Simulation summary

According to HSE, a (010) thin film of intermetallic AlCu (with a thickness of about 8 Å, orientation given in the ordered crystal's own axes) has a calculated band-gap energy of 0.00 eV.

At the HISS level, the (11$\bar{2}$0) facet of rhombohedral ordered Cd$_{0.8}$Zn$_{0.2}$S (space group R3m) (slab thickness = 6.1 Å) shows a calculated band-gap energy of 3.26 eV.

At the HISS level, the (100) facet of orthorhombic As1 Ba2 Bi1 Hg1 (space group Cmc2$_{1}$) (slab thickness = 9.6 Å) shows a calculated band-gap energy of 0.73 eV.

According to HSE, the (111) facet of cubic intermetallic La$_{2}$NiGa$_{6}$ (space group Fm$\bar{3}$m) (slab thickness = 15.3 Å) has a calculated band-gap energy of 0.00 eV.

According to TASK, a sheet of InRhBr6 (space group C2) (2 layers) has a calculated band-gap energy of 2.19 eV.

At the HSE level, the (100) facet of tetragonal intermetallic RhAg$_{2}$Zn$_{5}$ (space group I4/mmm) (slab thickness = 7.8 Å) shows a calculated band-gap energy of 0.00 eV.

At the HSE12 level, rhombohedral H1 Se2 V1 (space group R3m) shows a calculated band-gap energy of 1.55 eV.

At the HSE level, the (110) facet of tetragonal intermetallic Mg$_{3}$RhCu$_{2}$ (space group P4/mmm) (slab thickness = 11.1 Å) shows a calculated band-gap energy of 0.00 eV.

At the r²SCAN level, monoclinic C1 Ge2 Si2 (space group Cm) shows a calculated band-gap energy of 0.00 eV.

At the r²SCAN+rVV10 level, the (001) facet of B20 nickel monosilicide (slab thickness = 4.5 Å) shows a calculated band-gap energy of 0.00 eV. In experiments on bulk NiSi (Pnma), the band gap is 0 eV (metallic, no gap).

According to HSE, orthorhombic intermetallic Au$_{5}$Ag$_{6}$Zn (space group Immm) has a calculated band-gap energy of 0.00 eV.

According to r²SCAN+rVV10, the (111) facet of Cu3Au-type Mn$_{3}$Sb (slab thickness = 6.5 Å) has a calculated band-gap energy of 0.00 eV.